Calculated properties

* Rb2KGdI6 (space group #5): r2SCAN+rVV10 principal component of the electric field gradient at the potassium site 0.69 ×10²¹ V/m², EFG asymmetry parameter η at the K site 0.34, absolute value of the nuclear quadrupole coupling constant of potassium 1.01 MHz, highest-frequency K NQR line 0.516 MHz, principal component of the electric field gradient at the gadolinium site -2.47 ×10²¹ V/m², EFG asymmetry parameter η at the Gd site 0.77
* Cu2Ga2Al (space group #59): r²SCAN principal component of the electric field gradient at the aluminum site 1.72 ×10²¹ V/m², EFG asymmetry parameter η at the Al site 0.51, absolute value of the nuclear quadrupole coupling constant of aluminum 6.10 MHz, highest-frequency Al NQR line 1.75 MHz
* Sc3RhIn3Sn2 (space group #189): r²SCAN principal component of the electric field gradient at the scandium site -1.10 ×10²¹ V/m², EFG asymmetry parameter η at the Sc site 0.43, absolute value of the nuclear quadrupole coupling constant of scandium 5.83 MHz, highest-frequency Sc NQR line 1.23 MHz, principal component of the electric field gradient at the rhodium site 2.61 ×10²¹ V/m², EFG asymmetry parameter η at the Rh site 0.00
* CuGeO3 (space group #12): r2SCAN+U+rVV10 principal component of the electric field gradient at the copper site -15.2 ×10²¹ V/m², EFG asymmetry parameter η at the Cu site 0.12, absolute value of the nuclear quadrupole coupling constant of copper 81.0 MHz, highest-frequency Cu NQR line 40.6 MHz, principal component of the electric field gradient at the germanium site 3.30 ×10²¹ V/m², EFG asymmetry parameter η at the Ge site 0.54
* wolframite-type MgWO4 (space group #13): r²SCAN principal component of the electric field gradient at the magnesium site 0.45 ×10²¹ V/m², EFG asymmetry parameter η at the Mg site 0.23, absolute value of the nuclear quadrupole coupling constant of magnesium 2.17 MHz, highest-frequency Mg NQR line 0.644 MHz, principal component of the electric field gradient at the tungsten site 20.0 ×10²¹ V/m², EFG asymmetry parameter η at the W site 0.68
* CoTaTe5 (space group #63): r2SCAN+rVV10 principal component of the electric field gradient at the cobalt site -1.79 ×10²¹ V/m², EFG asymmetry parameter η at the Co site 0.43, absolute value of the nuclear quadrupole coupling constant of cobalt 18.2 MHz, highest-frequency Co NQR line 3.82 MHz, principal component of the electric field gradient at the tantalum site 3.34 ×10²¹ V/m², EFG asymmetry parameter η at the Ta site 0.85
* ZrAgSn (space group #62): r²SCAN principal component of the electric field gradient at the zirconium site -9.44 ×10²¹ V/m², EFG asymmetry parameter η at the Zr site 0.04, absolute value of the nuclear quadrupole coupling constant of zirconium 40.2 MHz, highest-frequency Zr NQR line 12.0 MHz, principal component of the electric field gradient at the silver site 2.21 ×10²¹ V/m², EFG asymmetry parameter η at the Ag site 0.75
* Sr5Cu2Zn5 (space group C2/m): r²SCAN principal component of the electric field gradient at the copper site 3.58 ×10²¹ V/m², EFG asymmetry parameter η at the Cu site 0.12, absolute value of the nuclear quadrupole coupling constant of copper 19.1 MHz, highest-frequency Cu NQR line 9.55 MHz
* Ag5Si2Te7 (space group #5): r2SCAN+rVV10 principal component of the electric field gradient at the silicon site 1.93 ×10²¹ V/m², EFG asymmetry parameter η at the Si site 0.09
* In2SnSe (space group #122): r2SCAN+rVV10 principal component of the electric field gradient at the indium site -20.4 ×10²¹ V/m², EFG asymmetry parameter η at the In site 0.37, absolute value of the nuclear quadrupole coupling constant of indium 381 MHz, highest-frequency In NQR line 62.8 MHz, principal component of the electric field gradient at the tin site -0.80 ×10²¹ V/m², EFG asymmetry parameter η at the Sn site 0.00
* RbNaNpCl6 (space group #163): r2SCAN+U principal component of the electric field gradient at the rubidium site -1.06 ×10²¹ V/m², EFG asymmetry parameter η at the Rb site 0.00, absolute value of the nuclear quadrupole coupling constant of rubidium 3.41 MHz, highest-frequency Rb NQR line 1.70 MHz, principal component of the electric field gradient at the sodium site 0.131 ×10²¹ V/m², EFG asymmetry parameter η at the Na site 0.00
* Ti4PdSi (space group #124): r²SCAN principal component of the electric field gradient at the titanium site 0.80 ×10²¹ V/m², EFG asymmetry parameter η at the Ti site 0.31, absolute value of the nuclear quadrupole coupling constant of titanium 4.76 MHz, highest-frequency Ti NQR line 1.01 MHz, principal component of the electric field gradient at the palladium site -8.69 ×10²¹ V/m², EFG asymmetry parameter η at the Pd site 0.00
* Pd2CuZn5 (space group #139): r²SCAN principal component of the electric field gradient at the palladium site 1.64 ×10²¹ V/m², EFG asymmetry parameter η at the Pd site 0.00, absolute value of the nuclear quadrupole coupling constant of palladium 26.2 MHz, highest-frequency Pd NQR line 7.85 MHz, principal component of the electric field gradient at the copper site -2.03 ×10²¹ V/m², EFG asymmetry parameter η at the Cu site 0.00
* Y2GeS (space group #141): r²SCAN principal component of the electric field gradient at the yttrium site 6.20 ×10²¹ V/m², EFG asymmetry parameter η at the Y site 0.96, principal component of the electric field gradient at the germanium site -0.92 ×10²¹ V/m², EFG asymmetry parameter η at the Ge site 0.00, absolute value of the nuclear quadrupole coupling constant of germanium 4.37 MHz, highest-frequency Ge NQR line 0.729 MHz
* Cs2NaAlAs2 (space group #72): r2SCAN+rVV10 principal component of the electric field gradient at the arsenic site -6.86 ×10²¹ V/m², EFG asymmetry parameter η at the As site 0.26, absolute value of the nuclear quadrupole coupling constant of arsenic 51.6 MHz, highest-frequency As NQR line 26.1 MHz
* Zn2CrO4 (space group #74): r2SCAN+U principal component of the electric field gradient at the chromium site -6.22 ×10²¹ V/m², EFG asymmetry parameter η at the Cr site 0.94, absolute value of the nuclear quadrupole coupling constant of chromium 22.6 MHz, highest-frequency Cr NQR line 12.8 MHz
* MoPt6In (space group P4/mmm): r²SCAN principal component of the electric field gradient at the molybdenum site -2.58 ×10²¹ V/m², EFG asymmetry parameter η at the Mo site 0.00, absolute value of the nuclear quadrupole coupling constant of molybdenum 1.37 MHz, highest-frequency Mo NQR line 0.411 MHz, principal component of the electric field gradient at the indium site 1.92 ×10²¹ V/m², EFG asymmetry parameter η at the In site 0.00
* Cu2CdSnTe4 (space group #121): r2SCAN+rVV10 principal component of the electric field gradient at the copper site -0.43 ×10²¹ V/m², EFG asymmetry parameter η at the Cu site 0.00, absolute value of the nuclear quadrupole coupling constant of copper 2.30 MHz, highest-frequency Cu NQR line 1.15 MHz, principal component of the electric field gradient at the cadmium site -0.72 ×10²¹ V/m², EFG asymmetry parameter η at the Cd site 0.00
* ZnAl2Se2S2 (space group #6): r²SCAN principal component of the electric field gradient at the zinc site 3.80 ×10²¹ V/m², EFG asymmetry parameter η at the Zn site 0.59, absolute value of the nuclear quadrupole coupling constant of zinc 11.2 MHz, highest-frequency Zn NQR line 3.17 MHz
* MnP-type RhGe: r²SCAN principal component of the electric field gradient at the rhodium site 6.09 ×10²¹ V/m², EFG asymmetry parameter η at the Rh site 0.12, principal component of the electric field gradient at the germanium site -8.12 ×10²¹ V/m², EFG asymmetry parameter η at the Ge site 0.18, absolute value of the nuclear quadrupole coupling constant of germanium 38.5 MHz, highest-frequency Ge NQR line 6.40 MHz
* TlLaTiO4 (space group #129): r2SCAN+rVV10 principal component of the electric field gradient at the titanium site 2.55 ×10²¹ V/m², EFG asymmetry parameter η at the Ti site 0.00, absolute value of the nuclear quadrupole coupling constant of titanium 15.2 MHz, highest-frequency Ti NQR line 3.26 MHz
* La2Y2In (space group #166): r²SCAN principal component of the electric field gradient at the indium site -4.27 ×10²¹ V/m², EFG asymmetry parameter η at the In site 0.00, absolute value of the nuclear quadrupole coupling constant of indium 79.7 MHz, highest-frequency In NQR line 13.3 MHz
* Er4Ni2InGe4 (space group C2/m): r²SCAN principal component of the electric field gradient at the nickel site -2.61 ×10²¹ V/m², EFG asymmetry parameter η at the Ni site 0.54, absolute value of the nuclear quadrupole coupling constant of nickel 10.2 MHz, highest-frequency Ni NQR line 5.36 MHz, principal component of the electric field gradient at the indium site -7.55 ×10²¹ V/m², EFG asymmetry parameter η at the In site 0.46
* LaCoNiGe2 (space group #119): r²SCAN principal component of the electric field gradient at the lanthanum site -2.68 ×10²¹ V/m², EFG asymmetry parameter η at the La site 0.00, absolute value of the nuclear quadrupole coupling constant of lanthanum 13.3 MHz, highest-frequency La NQR line 2.86 MHz, principal component of the electric field gradient at the cobalt site -2.86 ×10²¹ V/m², EFG asymmetry parameter η at the Co site 0.00